DFT results

Calculations on the second transition state in the aqueous cleavage of the Al-O bond of Al(OH)2(H2O)-OAl(OH)2(H2O) (a cluster model of Al2O3) by acetic acid (3 further explicit waters, etchant at 1 mol/L, a path on which the metal first binds the new group; at this point: Al-O breaks) with ωB97M-V/SMD//B3LYP-D4 yield a Wiberg bond index (WBI) for the Al-O bond to the departing group of 0.10.